Q: What does DFT-PBEsol give for the (010) surface of Ca2AlBiO6 (P21/c) (5.6 Å film)?
A: The γ_surf is 1.1 J/m².

Task: estimate the DFT-PBEsol result for the (100) face of tetragonal La2Pd2Te (lanthanum palladium telluride) (P4/mbm) (7.8 Å thick).
Answer: γ_surf 1.1 J/m²

Task: estimate the PET-OMat-S (machine-learned potential) result for the (101) face of tetragonal Y3Ge2 (yttrium germanide) (P4/mbm) (5.5 Å thick).
Answer: γ_surf 1.2 J/m²

Q: What does PET-OMat-S (machine-learned potential) give for the (11-20) face of trigonal Ru-Ni-Cu compound RuNi3Cu2 (P3m1) (7.6 Å thick)?
A: The γ_surf is 2.1 J/m².

Task: estimate the DFT (r2SCAN) result for the (010) face of orthorhombic PbClBr (Pnma) (9.1 Å thick) (remark: doubtful: the cell, or its vacuum, may be too small for this result).
Answer: γ_surf 0.1 J/m²

Q: What does MACE-MPA-0 (machine-learned potential) give for the (100) face of orthorhombic Ni-Al compound Ni3Al2 (Fdd2) (4.2 Å thick)?
A: The γ_surf is 1.9 J/m².

Task: estimate the DFT-PBEsol result for the (11-20) face of rhombohedral Ir-Rh-Co-Ni compound IrRhCoNi (R3m) (3.9 Å thick).
Answer: γ_surf 2.9 J/m²

Q: What does r2SCAN+SOC give for the (100) surface of Si2CSn (Fmm2) (5.5 Å film) (remark: doubtful: it includes the strain energy of another functional's geometry)?
A: The γ_surf is 1.1 J/m².

Task: estimate the DFT (LDA) result for the (101) surface of Hg2SiTe4 (I-42m) (16.7 Å film) (remark: doubtful: it includes the strain energy of another functional's geometry).
Answer: γ_surf 0.2 J/m²

Task: estimate the DFT (r2SCAN) result for the (001) face of monoclinic Ni-Cu compound NiCu (C2/m) (3.8 Å thick) (remark: doubtful: it includes the strain energy of another functional's geometry).
Answer: γ_surf 2.0 J/m²

Task: estimate the optB88-vdW result for the (11-20) face of hexagonal Hf4C2AsS (P-6m2) (5.0 Å thick) (remark: doubtful: it includes the strain energy of another functional's geometry).
Answer: γ_surf 2.5 J/m²

Task: estimate the optB86b-vdW result for the (010) face of orthorhombic KAuSe (potassium gold selenide) (Cmcm) (16.3 Å thick) (remark: doubtful: it includes the strain energy of another functional's geometry).
Answer: γ_surf 0.3 J/m²

Q: What does MACE-MPA-0 (machine-learned potential) give for the (010) face of monoclinic Sc3SbSe2 (C2/c) (17.6 Å thick)?
A: The γ_surf is 0.7 J/m².

Task: estimate the AM05 result for the (101) face of tetragonal Ti-Mo-Zn compound Ti3Mo2Zn (P4/mmm) (12.0 Å thick) (remark: doubtful: it includes the strain energy of another functional's geometry).
Answer: γ_surf 2.6 J/m²

Task: estimate the hybrid DFT (HSE06) result for the (010) surface of Sr5Si4 (C2/m) (4.8 Å film) (remark: doubtful: it includes the strain energy of another functional's geometry).
Answer: γ_surf 0.7 J/m²

Q: What does CHGNet 0.3.0 (machine-learned potential) give for the (110) face of cubic Nb-Co-Ga compound NbCo2Ga (Fm-3m) (6.2 Å thick)?
A: The γ_surf is 1.2 J/m².

Task: estimate the optPBE-vdW result for the (010) face of orthorhombic Ca3Al2Si2 (calcium aluminum silicide) (Immm) (11.1 Å thick) (remark: doubtful: it includes the strain energy of another functional's geometry).
Answer: γ_surf 1.0 J/m²

Task: estimate the PET-OMat-S (machine-learned potential) result for the (100) face of orthorhombic ordered CdS0.6Te0.4 (Imm2) (6.5 Å thick).
Answer: γ_surf 0.3 J/m²

Q: What does DFT-PBEsol give for the (110) face of monoclinic Mg2V2O7 (magnesium vanadium oxide) (C2/m) (5.0 Å thick)?
A: The γ_surf is 0.6 J/m².

Q: What does SevenNet-0 (machine-learned potential) give for the (001) face of monoclinic Fe-Co-Ni compound Fe3Co2Ni7 (C2) (18.1 Å thick)?
A: The γ_surf is 1.8 J/m².

Task: estimate the DFT-PBEsol result for the (100) face of tetragonal Hf2CrSi2 (hafnium chromium silicide) (P4/mbm) (9.6 Å thick).
Answer: γ_surf 2.6 J/m²

Q: What does DFT (r2SCAN) give for the (100) face of monoclinic Ca2MoO5 (calcium molybdenum oxide) (C2) (12.9 Å thick)?
A: The γ_surf is 1.1 J/m².

Q: What does PET-OMat-S+D3(BJ) (machine-learned potential) give for the (111) face of cubic Sc2CrH6 (scandium chromium hydride) (Fm-3m) (11.2 Å thick)?
A: The γ_surf is 1.4 J/m².

Task: estimate the PET-OMat-S (machine-learned potential) result for the (010) face of monoclinic RbVCl6 (rubidium vanadium chloride) (C2/m) (10.3 Å thick).
Answer: γ_surf 0.0 J/m²

Task: estimate the hybrid DFT (HSE06) result for the (100) face of tetragonal Ba-Zn-In-Sn compound BaZn2InSn (P4/nmm) (4.6 Å thick) (remark: doubtful: it includes the strain energy of another functional's geometry).
Answer: γ_surf 0.7 J/m²

Task: estimate the PET-MAD-S 1.6 (machine-learned potential) result for the (11-20) face of rhombohedral Cd3Zn2S2Se3 (R3m) (8.2 Å thick).
Answer: γ_surf 0.3 J/m²

Q: What does DFT (r2SCAN) give for the (010) surface of Ag2PdF4 (P21/c) (4.4 Å film) (remark: doubtful: it includes the strain energy of another functional's geometry)?
A: The γ_surf is 0.4 J/m².

Task: estimate the r2SCAN+rVV10 result for the (110) face of orthorhombic BaCuMnSe3 (barium copper manganese selenide) (Cmcm) (11.4 Å thick) (remark: doubtful: it includes the strain energy of another functional's geometry).
Answer: γ_surf 0.5 J/m²

Q: What does SOGGA give for the (101) face of tetragonal Y-Ag compound Y4Ag (I4/mmm) (3.5 Å thick) (remark: doubtful: it includes the strain energy of another functional's geometry)?
A: The γ_surf is 1.2 J/m².

Task: estimate the PBEsol+U result for the (110) face of tetragonal Ca4FeO5 (calcium iron oxide) (I4/m) (10.4 Å thick) (remark: doubtful: it includes the strain energy of another functional's geometry).
Answer: γ_surf 0.7 J/m²

Task: estimate the DFT (r2SCAN) result for the (001) face of monoclinic Mg-Y-Ag compound Mg5YAg6 (P2/m) (21.3 Å thick).
Answer: γ_surf 0.9 J/m²

Q: What does SCAN+rVV10 give for the (110) face of tetragonal Hf-Ta-Ir compound Hf2TaIr (P4/mmm) (6.9 Å thick) (remark: doubtful: it includes the strain energy of another functional's geometry)?
A: The γ_surf is 2.4 J/m².